DFT-PBEsol gives In5GaAs6 (space group Pm) (biaxially strained by -0.75% in the (010) plane) a calculated energy band gap of 0.00 eV.
GW (G0W0 from PBE) gives ScSbSe2Te (space group R3m) a calculated energy band gap of 1.44 eV.
PBEsol+D3(BJ) gives ordered Cd0.5Zn0.5Te (space group P-4m2) (uniaxial [001] strain of -1.6%) a calculated energy band gap of 1.17 eV.
DFT-PBEsol predicts that HgCdSeTe (space group Amm2) (at the lattice parameters of HgZnSeTe) has a calculated energy band gap of 0.00 eV.
AM05 gives AgZr2 (space group Cmmm) a calculated energy band gap of 0.00 eV.
HSE06@PBE predicts that a sheet of SnS has a calculated energy band gap of 1.77 eV.
DFT-PBEsol gives Nb3CN2 (space group P-3m1) (biaxially strained by -1.2% in the (0001) plane) a calculated energy band gap of 0.00 eV.
HSE06@PBE predicts that rutile HfO2 has a calculated energy band gap of 5.82 eV. In the lab, HfO2 (amorphous) shows a band gap of 5.7 eV (electron energy loss spectroscopy).